## a-InGaZnO4 (cooling rate 3 K/ps), O atom (bonded to 2 In and 2 Zn; 3.48 Å from the defect) at interstitial H (charge -1; as H on metal; nearest metals Zn at 1.8 Å, In at 1.9 Å, Zn at 2.5 Å, In at 3.4 Å and Zn at 3.5 Å)
DFT (r2SCAN) results
remark: such values missed their lab check; a learned potential made the glass; usually not the lowest form at this charge; includes a lasting rearrangement of the glass
¹⁷O QCC (C_Q): 1.75 MHz
EFG tensor asymmetry: 0.64